With SevenNet-l3i5 (machine-learned potential), we obtain for ZnSe (P63mc) (initial space group P63mc, form 1) a formation energy from the elements of -0.72 eV atom⁻¹. In the lab, ZnSe (F-43m) shows a formation enthalpy of -163 kJ/mol (298 K).
With HSE06 hybrid DFT, we obtain for HgIn4As4Se (R3m) (remark: doubtful: it includes the strain energy of another functional's geometry) a formation energy from the elements of -0.37 eV atom⁻¹.
With SevenNet-0+D3(BJ) (machine-learned potential), we obtain for H4GeNCl3 (R3) a formation energy from the elements of -0.83 eV atom⁻¹.
Calculations on GeS (Imm2) with HSE06 hybrid DFT (remark: doubtful: it includes the strain energy of another functional's geometry) yield a formation energy from the elements of -0.16 eV atom⁻¹. As measured, GeS (Pnma) has a formation enthalpy of -69 kJ/mol (298 K).
Calculations on Pb5SnTe6 (C2/m) with HSE06 hybrid DFT yield a formation energy from the elements of -0.44 eV atom⁻¹.
With DFT (PBEsol), we obtain for Al7P4Sb3 (R3m) a formation energy from the elements of -0.29 eV atom⁻¹.
Calculations on FeRh3 (P63/mmc) with r2SCAN meta-GGA (remark: not the ground state) yield a formation energy from the elements of -0.08 eV atom⁻¹.
With DFT-LDA, we obtain for CsGeBi (P63mc) (remark: doubtful: it includes the strain energy of another functional's geometry) a formation energy from the elements of -0.20 eV atom⁻¹.
Calculations on AuPO2 (Pm) with RPA@r2SCAN yield a formation energy from the elements of -1.13 eV atom⁻¹.
Calculations on MoCu3 (Pmmm) with MACE-MPA-0 (machine-learned potential) (remark: doubtful: it relaxed to a cell whose proportions differ from the given one's by over 8%) yield a formation energy from the elements of 0.23 eV atom⁻¹.
Calculations on Rb2PdHg2Cl8 (C2/m) with WC (remark: doubtful: it relaxed to a cell whose proportions differ from the given one's by over 8%) yield a formation energy from the elements of -1.37 eV atom⁻¹.
With DFT (PBEsol), we obtain for ReCr8 (I4/mmm) a formation energy from the elements of 0.01 eV atom⁻¹.